SevenNet-l3i5 (machine-learned potential) predicts that tetragonal ZrV₃ [P4/nmm] has an isotropic shear modulus μ (Hill approximation) of 25.75 GPa, a Young's modulus (Voigt–Reuss–Hill average) of 72.85 GPa, an elastic stiffness constant C11 of 212.1 GPa, an elastic stiffness constant C12 of 117.5 GPa, an elastic stiffness constant C13 of 114.9 GPa and an elastic stiffness constant C33 of 172.3 GPa.